r2SCAN molecular dynamics predicts that one impact of a neutral 25 eV Cl atom on dimerized Si(100) (2×1) with a single Br chemisorbed on every dimer atom (incident at 0° to the surface normal, trajectory 0.93 Å from Br (height 2.1 Å above the top) and 0.70 Å from a top-level Si, 0 K slab) (remark: one trajectory, not a mean) has a kinetic energy of the retained atoms at the end of the 447 fs run of 6.04 eV, a potential energy change at the end of the simulation (447 fs) of 7.21 eV and an accumulated damping loss E_damp to the surrounding solid at the last time step (t = 447 fs) of 5.48 eV.